DFT results

The point defect Mo_Zn in wurtzite zinc monoxide (P63mc) (charge +3, spin 1/2, about Cs symmetry, nucleus: Zn with 4 O at 1.90 to 2.20 Å, 3.12 Å from the atom with the most spin, mean of 2 alike) was studied in HSE06 hybrid DFT (remark: the isotropic part lacks core polarization), where its a_iso(⁶⁷Zn) equals 14.3 MHz and its ⁶⁷Zn anisotropic hyperfine constant b (A∥ = a + 2b) equals 0.40 MHz.